Calculated properties

LiBi3O4I2 [Amm2] by DFT (r2SCAN) => bandgap (r2SCAN, SOC not included) 2.25 eV
Rb4RhSbCl12 [P4/mmm] by DFT (r2SCAN) => bandgap (r2SCAN, SOC not included) 0.11 eV
YCl2F [Immm] by DFT (r2SCAN) => bandgap (r2SCAN, SOC not included) 4.81 eV
scheelite-type sodium periodate by DFT (r2SCAN) => bandgap (r2SCAN, SOC not included) 2.66 eV